Calculated properties

[r²SCAN with semicore states] amorphous InGaZnO4 of low density (5.53 g/cm³), O atom (bonded to 3 In at 2.03 to 2.10 Å), defect-free, quenched sample 4 (remark: such values missed their lab check; a learned potential made the glass): electric quadrupole coupling constant C_Q of the O-17 nucleus = 3.67 MHz